Calculated properties

| Formula | Space group | Theory | Result |
|---|---|---|---|
| LiNiRhF$_6$ | P4$_2$nm | DFT-HSE06 | free path beyond which half of the heat is carried at 300 K by the Boltzmann equation in HSE06 28.5 nm; share of the heat-carrying phonons' scattering that is by four-phonon collisions at 300 K by the Boltzmann equation in HSE06 8.2 % |
| Cu$_2$HgGeTe$_2$Se$_2$ | C2 | DFT-HSE06 | free path beyond which half of the heat is carried at 300 K by the Boltzmann equation in HSE06 82.9 nm; share of the heat-carrying phonons' scattering that is by four-phonon collisions at 300 K by the Boltzmann equation in HSE06 20.0 % |
| MnAs2O6 | P-31m | DFT-HSE06 | free path beyond which half of the heat is carried at 300 K by the Boltzmann equation in HSE06 32.6 nm; share of the heat-carrying phonons' scattering that is by four-phonon collisions at 300 K by the Boltzmann equation in HSE06 7.6 % |
| BaSi$_6$ON$_8$ | Imm2 | DFT-HSE06 | free path beyond which half of the heat is carried at 300 K by the Boltzmann equation in HSE06 23.2 nm; mean lattice thermal conductivity with one isotope of each element at 300 K by the Boltzmann equation in HSE06 15.20 W/(m K); share of the heat-carrying phonons' scattering that is by four-phonon collisions at 300 K by the Boltzmann equation in HSE06 8.9 % |
| FeGa2Se4 | P-42m | DFT-HSE06 | free path beyond which half of the heat is carried at 300 K by the Boltzmann equation in HSE06 100.0 nm; share of the heat-carrying phonons' scattering that is by four-phonon collisions at 300 K by the Boltzmann equation in HSE06 8.9 % |
| Sc$_3$AgS | Pnma | DFT-HSE06 | free path beyond which half of the heat is carried at 300 K by the Boltzmann equation in HSE06 29.9 nm; share of the heat-carrying phonons' scattering that is by four-phonon collisions at 300 K by the Boltzmann equation in HSE06 6.2 % |
| Ca$_2$V$_3$O$_8$ | C2/m | DFT-HSE06 | free path beyond which half of the heat is carried at 300 K by the Boltzmann equation in HSE06 26.5 nm; share of the heat-carrying phonons' scattering that is by four-phonon collisions at 300 K by the Boltzmann equation in HSE06 6.3 % |
| CuNiV4O12 | C2 | DFT-HSE06 | free path beyond which half of the heat is carried at 300 K by the Boltzmann equation in HSE06 8.6 nm; share of the heat-carrying phonons' scattering that is by four-phonon collisions at 300 K by the Boltzmann equation in HSE06 19.9 % |
| Sc3InN2 | P63/mmc | DFT-HSE06 | free path beyond which half of the heat is carried at 300 K by the Boltzmann equation in HSE06 27.5 nm; share of the heat-carrying phonons' scattering that is by four-phonon collisions at 300 K by the Boltzmann equation in HSE06 5.7 % |
| spinel cobalt gallate | - | DFT-HSE06 | free path beyond which half of the heat is carried at 300 K by the Boltzmann equation in HSE06 185.4 nm; share of the heat-carrying phonons' scattering that is by four-phonon collisions at 300 K by the Boltzmann equation in HSE06 3.7 % |
| Gd$_4$Te$_7$ | P$\bar{4}$m2 | DFT-HSE06 | free path beyond which half of the heat is carried at 300 K by the Boltzmann equation in HSE06 4.7 nm; share of the heat-carrying phonons' scattering that is by four-phonon collisions at 300 K by the Boltzmann equation in HSE06 4.6 %; share of the lattice thermal conductivity in HSE06 at 300 K that is left in grains of 50 nm 87.4 % |
| MgNiMn3O8 | R-3m | DFT-HSE06 | free path beyond which half of the heat is carried at 300 K by the Boltzmann equation in HSE06 57.5 nm; share of the heat-carrying phonons' scattering that is by four-phonon collisions at 300 K by the Boltzmann equation in HSE06 3.6 % |
| Cu$_3$Ta$_2$O$_8$ | P$\bar{1}$ | DFT-HSE06 | free path beyond which half of the heat is carried at 300 K by the Boltzmann equation in HSE06 42.8 nm; share of the heat-carrying phonons' scattering that is by four-phonon collisions at 300 K by the Boltzmann equation in HSE06 6.2 % |
| La$_2$InN | Cmcm | DFT-HSE06 | free path beyond which half of the heat is carried at 300 K by the Boltzmann equation in HSE06 10.7 nm; share of the heat-carrying phonons' scattering that is by four-phonon collisions at 300 K by the Boltzmann equation in HSE06 12.1 % |
| double perovskite NiMnIn$_2$O$_6$ | - | DFT-HSE06 | free path beyond which half of the heat is carried at 300 K by the Boltzmann equation in HSE06 23.9 nm; share of the heat-carrying phonons' scattering that is by four-phonon collisions at 300 K by the Boltzmann equation in HSE06 16.0 % |
| V(PO4)F | C2/c | DFT-HSE06 | free path beyond which half of the heat is carried at 300 K by the Boltzmann equation in HSE06 29.0 nm; share of the heat-carrying phonons' scattering that is by four-phonon collisions at 300 K by the Boltzmann equation in HSE06 10.4 % |
| Gd$_3$InO$_6$ | R$\bar{3}$ | DFT-HSE06 | free path beyond which half of the heat is carried at 300 K by the Boltzmann equation in HSE06 109.2 nm; share of the heat-carrying phonons' scattering that is by four-phonon collisions at 300 K by the Boltzmann equation in HSE06 2.9 % |
| nickel(II) orthosilicate spinel | - | DFT-HSE06 | free path beyond which half of the heat is carried at 300 K by the Boltzmann equation in HSE06 115.9 nm; share of the heat-carrying phonons' scattering that is by four-phonon collisions in HSE06 at 300 K 4 % |
| Fe2GeO4 | Fd-3m | DFT-HSE06 | free path beyond which half of the heat is carried at 300 K by the Boltzmann equation in HSE06 40.5 nm; share of the heat-carrying phonons' scattering that is by four-phonon collisions at 300 K by the Boltzmann equation in HSE06 3.5 % |
| vanadium(III) oxyfluoride | Pmn2$_1$ | DFT-HSE06 | free path beyond which half of the heat is carried at 300 K by the Boltzmann equation in HSE06 26.6 nm; share of the heat-carrying phonons' scattering that is by four-phonon collisions at 300 K by the Boltzmann equation in HSE06 4.2 % |
| Y4CuTe3 | Cmmm | DFT-HSE06 | free path beyond which half of the heat is carried at 300 K by the Boltzmann equation in HSE06 18.0 nm; share of the heat-carrying phonons' scattering that is by four-phonon collisions at 300 K by the Boltzmann equation in HSE06 13.4 % |